r2SCAN+rVV10 run on α-cristobalite SiO₂(101) surface with 4.9 single silanol groups/nm², reaction O-WF4(OH)* + H2O → O-WF3(OH)2* + HF (co-reactant's ligand exchange; following O-H* + WF6 → O-WF5* + HF and then O-WF5* + H2O → O-WF4(OH)* + HF; the grafted W is bonded to one O of the surface), slab area 1.63 nm² per cell finished: change in slab dipole per cell along the outward normal from before to after the step, once any volatile product has left = 0.09 e Å
HSE run on baddeleyite-type HfO₂, defect pair of a Lu atom occupying a Hf lattice site and a Sn atom occupying a Hf lattice site, charge +1, spin 1, about C1 symmetry, nucleus: O with 2 Hf at 2.12 to 2.21 Å and 1 Lu at 2.23 Å, with the most spin finished: a_iso(¹⁷O) = -22.2 MHz, anisotropic ¹⁷O hyperfine coupling constant b (A∥ = a + 2b) = -59.2 MHz, ¹⁷O quadrupolar coupling constant C_Q = -14.1 MHz, η_Q = 0.08, ∫(ρ↑ − ρ↓) dV over the atom's Voronoi cell = 0.792 electrons, spin-up minus spin-down s occupation in the atom's PAW sphere = 0.011 electrons